With r2SCAN, we obtain for MgNi4Ti3 (space group R-3m) a volume of 13 Å³/atom.
With r²SCAN+rVV10, we obtain for Fr2SCl6 (space group Fm-3m) a volume of 30 Å³/atom.
With r²SCAN+rVV10, we obtain for Cs2CdSnTe4 (space group I-42m) a volume of 39 Å³/atom.
With r2SCAN, we obtain for Na4O5Se (space group I4) a volume of 12 Å³/atom.